Computed values

scalar-relativistic LDA run on isolated neutral P–Sn diatomic system, lowest state found, classical two-body scattering using the repulsive portion of V(R), COM collision energy (remark: not checked against measurements) finished: momentum transfer cross-section σmt at a collision energy of 100 eV = 3.95 Å², momentum transfer cross-section σmt at a collision energy of 300 eV = 2.40 Å², momentum transfer cross-section σmt at a collision energy of 1000 eV = 1.26 Å², momentum transfer cross-section σmt at a collision energy of 3000 eV = 0.605 Å²
scalar-relativistic Hartree-Fock run on an isolated pair of neutral Ne and Bi atoms, lowest electronic state found, classical scattering by the repulsive part of the potential, by centre-of-mass energy (remark: not checked against measurements) finished: momentum transfer cross-section σmt at a collision energy of 100 eV = 3.84 Å², momentum transfer cross-section σmt at a collision energy of 300 eV = 2.33 Å², momentum transfer cross-section σmt at a collision energy of 1000 eV = 1.18 Å², momentum transfer cross-section σmt at a collision energy of 3000 eV = 0.579 Å²
scalar-relativistic CCSD(T) run on isolated neutral Li–N diatomic system, lowest state found, classical two-body scattering using the repulsive portion of V(R), COM collision energy (remark: not checked against measurements) finished: momentum transfer cross-section σmt at a collision energy of 100 eV = 0.746 Å², momentum transfer cross-section σmt at a collision energy of 300 eV = 0.333 Å², momentum transfer cross-section σmt at a collision energy of 1000 eV = 0.112 Å², momentum transfer cross-section σmt at a collision energy of 3000 eV = 0.0307 Å²
scalar-relativistic MP2 run on isolated neutral Cu–Sb diatomic system, lowest state found, classical two-body scattering using the repulsive portion of V(R), COM collision energy (remark: not checked against measurements) finished: momentum transfer cross-section σmt at a collision energy of 100 eV = 4.35 Å², momentum transfer cross-section σmt at a collision energy of 300 eV = 2.82 Å²
scalar-relativistic ωB97M-V run on an isolated pair of neutral Ag and Re atoms, lowest electronic state found, classical scattering by the repulsive part of the potential, by centre-of-mass energy (remark: not checked against measurements) finished: momentum transfer cross-section σmt at a collision energy of 100 eV = 5.19 Å², momentum transfer cross-section σmt at a collision energy of 300 eV = 3.40 Å², momentum transfer cross-section σmt at a collision energy of 1000 eV = 2.01 Å², momentum transfer cross-section σmt at a collision energy of 3000 eV = 1.14 Å²
scalar-relativistic Hartree-Fock run on an isolated pair of neutral Li and B atoms, lowest electronic state found, classical scattering by the repulsive part of the potential, by centre-of-mass energy (remark: not checked against measurements) finished: momentum transfer cross-section σmt at a collision energy of 100 eV = 0.737 Å², momentum transfer cross-section σmt at a collision energy of 300 eV = 0.305 Å², momentum transfer cross-section σmt at a collision energy of 1000 eV = 0.0871 Å², momentum transfer cross-section σmt at a collision energy of 3000 eV = 0.0209 Å²
scalar-relativistic PBE0 run on an isolated pair of neutral Cl and Co atoms, lowest electronic state found, classical scattering by the repulsive part of the potential, by centre-of-mass energy (remark: not checked against measurements) finished: momentum transfer cross-section σmt at a collision energy of 100 eV = 2.93 Å², momentum transfer cross-section σmt at a collision energy of 300 eV = 1.77 Å², momentum transfer cross-section σmt at a collision energy of 1000 eV = 0.933 Å², momentum transfer cross-section σmt at a collision energy of 3000 eV = 0.441 Å²
scalar-relativistic LDA run on isolated neutral Ga–Ir diatomic system, lowest state found, classical two-body scattering using the repulsive portion of V(R), COM collision energy (remark: not checked against measurements) finished: momentum transfer cross-section σmt at a collision energy of 100 eV = 4.46 Å², momentum transfer cross-section σmt at a collision energy of 300 eV = 2.91 Å², momentum transfer cross-section σmt at a collision energy of 1000 eV = 1.67 Å², momentum transfer cross-section σmt at a collision energy of 3000 eV = 0.942 Å²
scalar-relativistic ωB97M-V run on an isolated pair of neutral B and As atoms, lowest electronic state found, classical scattering by the repulsive part of the potential, by centre-of-mass energy (remark: not checked against measurements) finished: momentum transfer cross-section σmt at a collision energy of 100 eV = 2.12 Å², momentum transfer cross-section σmt at a collision energy of 300 eV = 1.13 Å², momentum transfer cross-section σmt at a collision energy of 1000 eV = 0.517 Å², momentum transfer cross-section σmt at a collision energy of 3000 eV = 0.206 Å²
scalar-relativistic Hartree-Fock run on an isolated pair of neutral Mg and Cr atoms, lowest electronic state found, classical scattering by the repulsive part of the potential, by centre-of-mass energy (remark: not checked against measurements) finished: momentum transfer cross-section σmt at a collision energy of 100 eV = 3.07 Å², momentum transfer cross-section σmt at a collision energy of 300 eV = 1.67 Å², momentum transfer cross-section σmt at a collision energy of 1000 eV = 0.739 Å², momentum transfer cross-section σmt at a collision energy of 3000 eV = 0.334 Å²
scalar-relativistic Hartree-Fock run on isolated neutral N–In diatomic system, lowest state found, classical two-body scattering using the repulsive portion of V(R), COM collision energy (remark: not checked against measurements) finished: momentum transfer cross-section σmt at a collision energy of 100 eV = 2.87 Å², momentum transfer cross-section σmt at a collision energy of 300 eV = 1.64 Å², momentum transfer cross-section σmt at a collision energy of 1000 eV = 0.813 Å², momentum transfer cross-section σmt at a collision energy of 3000 eV = 0.363 Å²
scalar-relativistic ωB97M-V run on isolated neutral Ru–Ba diatomic system, lowest state found, classical two-body scattering using the repulsive portion of V(R), COM collision energy (remark: not checked against measurements) finished: momentum transfer cross-section σmt at a collision energy of 100 eV = 5.16 Å², momentum transfer cross-section σmt at a collision energy of 300 eV = 3.48 Å², momentum transfer cross-section σmt at a collision energy of 1000 eV = 1.99 Å², momentum transfer cross-section σmt at a collision energy of 3000 eV = 1.08 Å²
scalar-relativistic LDA run on isolated neutral Ge–Ge atom pair, lowest state found, classical two-body scattering using the repulsive portion of V(R), COM collision energy (remark: not checked against measurements) finished: momentum transfer cross-section σmt at a collision energy of 100 eV = 3.63 Å², momentum transfer cross-section σmt at a collision energy of 300 eV = 2.33 Å², momentum transfer cross-section σmt at a collision energy of 1000 eV = 1.32 Å², momentum transfer cross-section σmt at a collision energy of 3000 eV = 0.677 Å²
scalar-relativistic ωB97M-V run on isolated neutral Ne–Ca diatomic system, lowest state found, classical two-body scattering using the repulsive portion of V(R), COM collision energy (remark: not checked against measurements) finished: momentum transfer cross-section σmt at a collision energy of 100 eV = 2.62 Å², momentum transfer cross-section σmt at a collision energy of 300 eV = 1.39 Å², momentum transfer cross-section σmt at a collision energy of 1000 eV = 0.652 Å², momentum transfer cross-section σmt at a collision energy of 3000 eV = 0.265 Å²
scalar-relativistic Hartree-Fock run on isolated neutral Cd–Pt diatomic system, lowest state found, classical two-body scattering using the repulsive portion of V(R), COM collision energy (remark: not checked against measurements) finished: momentum transfer cross-section σmt at a collision energy of 100 eV = 5.67 Å², momentum transfer cross-section σmt at a collision energy of 300 eV = 3.67 Å², momentum transfer cross-section σmt at a collision energy of 1000 eV = 2.11 Å², momentum transfer cross-section σmt at a collision energy of 3000 eV = 1.19 Å²
scalar-relativistic CCSD(T) run on an isolated pair of neutral Os and Pt atoms, lowest electronic state found, classical scattering by the repulsive part of the potential, by centre-of-mass energy (remark: not checked against measurements; less sure, as one determinant describes the pair poorly) finished: momentum transfer cross-section σmt at a collision energy of 100 eV = 5.32 Å², momentum transfer cross-section σmt at a collision energy of 300 eV = 3.67 Å²
scalar-relativistic LDA run on isolated neutral Mg–La diatomic system, lowest state found, classical two-body scattering using the repulsive portion of V(R), COM collision energy (remark: not checked against measurements) finished: momentum transfer cross-section σmt at a collision energy of 100 eV = 4.25 Å², momentum transfer cross-section σmt at a collision energy of 300 eV = 2.33 Å², momentum transfer cross-section σmt at a collision energy of 1000 eV = 1.17 Å², momentum transfer cross-section σmt at a collision energy of 3000 eV = 0.553 Å²
scalar-relativistic CCSD(T) run on an isolated pair of neutral Al and Tc atoms, lowest electronic state found, classical scattering by the repulsive part of the potential, by centre-of-mass energy (remark: not checked against measurements; less sure, as one determinant describes the pair poorly) finished: momentum transfer cross-section σmt at a collision energy of 100 eV = 3.66 Å², momentum transfer cross-section σmt at a collision energy of 300 eV = 2.18 Å², momentum transfer cross-section σmt at a collision energy of 1000 eV = 1.06 Å², momentum transfer cross-section σmt at a collision energy of 3000 eV = 0.507 Å²
scalar-relativistic MP2 run on isolated neutral Si–Cd diatomic system, lowest state found, classical two-body scattering using the repulsive portion of V(R), COM collision energy (remark: not checked against measurements) finished: momentum transfer cross-section σmt at a collision energy of 100 eV = 3.76 Å², momentum transfer cross-section σmt at a collision energy of 300 eV = 2.33 Å², momentum transfer cross-section σmt at a collision energy of 1000 eV = 1.18 Å², momentum transfer cross-section σmt at a collision energy of 3000 eV = 0.567 Å²
scalar-relativistic MP2 run on isolated neutral S–Re diatomic system, lowest state found, classical two-body scattering using the repulsive portion of V(R), COM collision energy (remark: not checked against measurements) finished: momentum transfer cross-section σmt at a collision energy of 100 eV = 3.98 Å², momentum transfer cross-section σmt at a collision energy of 300 eV = 2.52 Å², momentum transfer cross-section σmt at a collision energy of 1000 eV = 1.34 Å², momentum transfer cross-section σmt at a collision energy of 3000 eV = 0.690 Å²
scalar-relativistic CCSD(T) run on an isolated pair of neutral O and Ru atoms, lowest electronic state found, classical scattering by the repulsive part of the potential, by centre-of-mass energy (remark: not checked against measurements) finished: momentum transfer cross-section σmt at a collision energy of 100 eV = 2.44 Å², momentum transfer cross-section σmt at a collision energy of 300 eV = 1.54 Å², momentum transfer cross-section σmt at a collision energy of 1000 eV = 0.809 Å²
scalar-relativistic MP2 run on isolated neutral F–Hg diatomic system, lowest state found, classical two-body scattering using the repulsive portion of V(R), COM collision energy (remark: not checked against measurements) finished: momentum transfer cross-section σmt at a collision energy of 100 eV = 3.37 Å², momentum transfer cross-section σmt at a collision energy of 300 eV = 2.05 Å², momentum transfer cross-section σmt at a collision energy of 1000 eV = 1.06 Å², momentum transfer cross-section σmt at a collision energy of 3000 eV = 0.520 Å²
scalar-relativistic r2SCAN run on an isolated pair of neutral Cl and V atoms, lowest electronic state found, classical scattering by the repulsive part of the potential, by centre-of-mass energy (remark: not checked against measurements) finished: momentum transfer cross-section σmt at a collision energy of 100 eV = 3.19 Å², momentum transfer cross-section σmt at a collision energy of 300 eV = 1.89 Å², momentum transfer cross-section σmt at a collision energy of 1000 eV = 0.918 Å², momentum transfer cross-section σmt at a collision energy of 3000 eV = 0.414 Å²
scalar-relativistic Hartree-Fock run on an isolated pair of neutral Cl and Cr atoms, lowest electronic state found, classical scattering by the repulsive part of the potential, by centre-of-mass energy (remark: not checked against measurements) finished: momentum transfer cross-section σmt at a collision energy of 100 eV = 3.28 Å², momentum transfer cross-section σmt at a collision energy of 300 eV = 1.89 Å², momentum transfer cross-section σmt at a collision energy of 1000 eV = 0.926 Å², momentum transfer cross-section σmt at a collision energy of 3000 eV = 0.422 Å²
scalar-relativistic LDA run on isolated neutral Y–Bi diatomic system, lowest state found, classical two-body scattering using the repulsive portion of V(R), COM collision energy (remark: not checked against measurements) finished: momentum transfer cross-section σmt at a collision energy of 100 eV = 5.88 Å², momentum transfer cross-section σmt at a collision energy of 300 eV = 3.69 Å², momentum transfer cross-section σmt at a collision energy of 1000 eV = 2.08 Å², momentum transfer cross-section σmt at a collision energy of 3000 eV = 1.14 Å²
scalar-relativistic PBE0 run on isolated neutral Li–Pb diatomic system, lowest state found, classical two-body scattering using the repulsive portion of V(R), COM collision energy (remark: not checked against measurements) finished: momentum transfer cross-section σmt at a collision energy of 100 eV = 2.46 Å², momentum transfer cross-section σmt at a collision energy of 300 eV = 1.31 Å², momentum transfer cross-section σmt at a collision energy of 1000 eV = 0.573 Å², momentum transfer cross-section σmt at a collision energy of 3000 eV = 0.241 Å²
scalar-relativistic CCSD(T) run on isolated neutral F–V diatomic system, lowest state found, classical two-body scattering using the repulsive portion of V(R), COM collision energy (remark: not checked against measurements; less sure, as one determinant describes the pair poorly) finished: momentum transfer cross-section σmt at a collision energy of 3000 eV = 0.260 Å²
scalar-relativistic r2SCAN run on isolated neutral Xe–Au diatomic system, lowest state found, classical two-body scattering using the repulsive portion of V(R), COM collision energy (remark: not checked against measurements) finished: momentum transfer cross-section σmt at a collision energy of 100 eV = 5.90 Å², momentum transfer cross-section σmt at a collision energy of 300 eV = 3.92 Å², momentum transfer cross-section σmt at a collision energy of 1000 eV = 2.30 Å², momentum transfer cross-section σmt at a collision energy of 3000 eV = 1.28 Å²
scalar-relativistic Hartree-Fock run on an isolated pair of neutral Ni and Au atoms, lowest electronic state found, classical scattering by the repulsive part of the potential, by centre-of-mass energy (remark: not checked against measurements) finished: momentum transfer cross-section σmt at a collision energy of 100 eV = 4.58 Å², momentum transfer cross-section σmt at a collision energy of 300 eV = 2.87 Å², momentum transfer cross-section σmt at a collision energy of 1000 eV = 1.63 Å², momentum transfer cross-section σmt at a collision energy of 3000 eV = 0.917 Å²
scalar-relativistic Hartree-Fock run on isolated neutral Mn–Kr diatomic system, lowest state found, classical two-body scattering using the repulsive portion of V(R), COM collision energy (remark: not checked against measurements) finished: momentum transfer cross-section σmt at a collision energy of 100 eV = 4.15 Å², momentum transfer cross-section σmt at a collision energy of 300 eV = 2.46 Å², momentum transfer cross-section σmt at a collision energy of 1000 eV = 1.29 Å², momentum transfer cross-section σmt at a collision energy of 3000 eV = 0.638 Å²
scalar-relativistic MP2 run on isolated neutral Nb–Hg diatomic system, lowest state found, classical two-body scattering using the repulsive portion of V(R), COM collision energy (remark: not checked against measurements) finished: momentum transfer cross-section σmt at a collision energy of 100 eV = 5.42 Å², momentum transfer cross-section σmt at a collision energy of 300 eV = 3.50 Å²
scalar-relativistic LDA run on isolated neutral C–Nb diatomic system, lowest state found, classical two-body scattering using the repulsive portion of V(R), COM collision energy (remark: not checked against measurements) finished: momentum transfer cross-section σmt at a collision energy of 100 eV = 2.38 Å², momentum transfer cross-section σmt at a collision energy of 300 eV = 1.43 Å², momentum transfer cross-section σmt at a collision energy of 1000 eV = 0.670 Å², momentum transfer cross-section σmt at a collision energy of 3000 eV = 0.292 Å²